{"compound": "LuHSe", "space_group": "P-6m2", "method": "r2SCAN", "average volume per atom [Å3/atom]": 15.6}